the gas-phase protolysis GeCl(NH2)3 + NH3 → Ge(NH2)4 + HCl was studied in transition-state theory with Eckart tunneling on r²SCAN-D4//ωB97X-D3(BJ) (remark: the same calculation in ωB97M-V missed its lab check on rates), where its log₁₀ of the rate coefficient in cm³ molecule⁻¹ s⁻¹ at 100 °C in the high-pressure limit equals -19.8, its log₁₀ of the rate coefficient in cm³ molecule⁻¹ s⁻¹ at 200 °C in the high-pressure limit equals -17.8, its log₁₀ of the rate coefficient in cm³ molecule⁻¹ s⁻¹ at 300 °C in the high-pressure limit equals -16.6 and its log₁₀ of the rate coefficient in cm³ molecule⁻¹ s⁻¹ at 400 °C in the high-pressure limit equals -16.0.
Within HSE06 ΔSCF on r²SCAN geometries, an O atom (neighbours Zn at 1.85 Å (which has 3 O), Ga at 1.96 Å (5 O), Zn at 1.98 Å (4 O), Zn at 2.10 Å (4 O); 3.27 Å from the defect) at an O vacancy (charge 0; the missing O was bonded to 4 Zn; nearest metals Zn at 1.6 Å, Zn at 1.8 Å, Zn at 1.9 Å, Zn at 2.6 Å and Ga at 3.5 Å) in non-crystalline In–Ga–Zn oxide with [In]:[Ga]:[Zn] = 1:3:6 (remark: not checked against measurements; a learned potential made the glass) is found to have an O 1s core-level shift (CLS) from the mean O binding energy in the pristine film of -0.35 eV.
Within hybrid DFT (HSE06), a Ni substitutional on Si (NiSi) in sinoite (Si2N2O) (charge +1, spin 5/2, about C1 symmetry, nucleus: N with 2 Si at 1.75 Å and 1 Ni at 1.85 Å, 1.85 Å from the atom with the most spin) is found to have a ¹⁴N isotropic hyperfine coupling constant of 10.6 MHz, a nitrogen-14 anisotropic hyperfine parameter (A∥ − a)/2 of 5.47 MHz, a C_Q(¹⁴N) of 3.16 MHz, an EFG asymmetry parameter η of 0.19, a Voronoi spin population of the atom of 0.752 electrons and a net s-electron spin within the atom's projector augmented-wave sphere of 0.027 electrons.
A substitutional vanadium atom in C (space group No. 227) (-1 charge state with 2 unpaired e⁻) was studied in PBEsol (partly with r²SCAN force constants) + T-matrix (remark: not checked against measurements; leaves out scattering by the defect's spin or reorientation; from a small supercell, whose images affect the defect strongly), where its lowest frequency of resonant phonon scattering, identified from phase shifts, sharp or broad equals 6.5 THz.
Within ωB97M-V/SMD//B3LYP-D4, Si–Si scission by aqueous N(CH3)4⁺/OH⁻ in SiH(OH)2-SiH3 (Si cluster model) (microsolvated by 3 additional H2O, c(preassociated etchant) = 1 mol/L, associative path) (remark: this method missed its lab check) is found to have a Gibbs energy change ΔG for forming the prereaction complex from the separated reactants at 25 °C of -23.7 kJ mol⁻¹, a Gibbs free energy at 25 °C of adduct intermediate Int1 referenced to the infinitely separated reactants of 0.5 kJ mol⁻¹, a free energy of the Si–Si cleavage transition state TS2 at 25 °C relative to the reactants at infinite separation of 5.9 kJ mol⁻¹, a Gibbs free energy of the second intermediate (bond cleaved, new group on the central atom) relative to the separated reactants at 25 °C of -37.2 kJ mol⁻¹, a ΔG(separated reactants → H-transfer TS3) at 25 °C of -29.9 kJ mol⁻¹ and a Gibbs free energy of the product complex relative to the separated reactants at 25 °C of -133.2 kJ mol⁻¹.
Within TASK on r²SCAN geometries, MgZnO2 (Pmc21) with Mo on 3.12% of the Mg sites (6.6×10²⁰ cm⁻³) (ordered alloy, periodic array of neutral dopants, at the undoped r2SCAN lattice, site symmetry 1, no spin-orbit coupling) (remark: not checked against measurements; another form is close in energy, and other methods may prefer it; the mass is rough, as the band is strongly mixed; dopant states pin the Fermi level, so the carrier count is an estimate) is found to have a band velocity relative to the undoped band's (corrected for the array's band folding, conduction band, at the level that 0.5 electrons per dopant would reach) of 0.88.
a vertical heterostructure of one PtS2 monolayer on one polar α-In2Se3-type Al2Te3 monolayer (PtS2 (2×2) rotated 30° on the four-coordinate face of the polar monolayer (√3×√3), the latter strained to match and polarized toward the interface) was studied in optB86b-vdW (remark: not checked against measurements; rough, as the gap is nearly or fully closed), where its calculated bandgap equals 0.01 eV.
Within HISS, a P substitutional on Si paired with a P substitutional on Si (PSi–PSi) in alpha-quartz SiO2 (total magnetic moment 1 μB for q = -1 and 0 μB for q = -2, metastable configuration at q = -1) (remark: one charge is never the lowest (negative U); one vibration describes it poorly; other motions may carry the capture; such barriers missed their lab check, and real ones can be far lower) is found to have a Marcus activation energy for electron capture by the defect in charge state -1 of 0.05 eV.
A surface O atom (bonded to 3 Cu, and to Si of the adsorbate; level with the adsorbate-free surface's top heavy atom) beside reacted SiMe3Cl (split into C3H9Si (on Cu and O) and Cl (on Cu)) on bare, unpassivated (111) Cu2O (coverage 0.81 × 10¹⁴ cm⁻²) was studied in PBEsol ΔSCF on r²SCAN+rVV10 geometries (remark: its lab check passed, but had no case like this; another termination may be more stable; the surface is metastable, as it has a lower form; includes a rearrangement of the slab; other products may be lower), where its O 1s core ionization energy (relative to the vacuum level of the surface with no adsorbate, calibrated using one experimental peak) equals 537.09 eV and its oxygen 1s core-electron binding energy shift (ΔCEBE) from the same level in the substrate equals 1.08 eV.
Within DFT (PBEsol), substitutional Mn on Si sites at the (131) twin boundary in C54 TiSi2 (1.37 solute atoms per nm², with a the shortest axis and c the longest) (remark: not checked against measurements) is found to have a minimum E_seg with respect to an equivalent bulk TiSi2 site (negative if bound) of -0.82 eV.
the transition state of the gas-phase abstraction Rh(EtCp)(CO)2 + O → Rh(cyclo[C(CHCH3)CHCHCHCH])(CO)2 + OH (reaction in the triplet state) was studied in ωB97X-D3(BJ), where its interatomic distance R(C-H) of the cleaving bond equals 1.29 Å, its Mayer bond order (MBO) of the C–H bond being broken equals 0.55, its length of the developing oxygen–hydrogen bond equals 1.23 Å and its Mayer's bond order for the nascent oxygen-hydrogen bond equals 0.44.
An In atom (neighbours O at 2.06, 2.10, 2.12, 2.15, 2.21 and 2.55 Å; nearest metal Zn at 2.92 Å; 7.58 Å from the defect) at an O vacancy holding one H (charge 0; as H on metal; the missing O was bonded to 3 In and 1 Ga; nearest metals Ga at 1.8 Å, In at 2.3 Å, In at 2.5 Å, In at 2.8 Å and In at 3.5 Å) in non-crystalline In–Ga–Zn oxide with [In]:[Ga]:[Zn] = 10:1:1 was studied in DFT (r2SCAN) (remark: a learned potential made the glass; it may ionize in a larger cell; this form is never the stable one in HSE06), where its s-channel spin population in the atom's projector augmented-wave sphere equals 0.002 electrons, its p-electron spin moment of the atom within its PAW sphere equals 0.000 electrons and its d-orbital spin population in the atom's PAW sphere equals 0.000 electrons.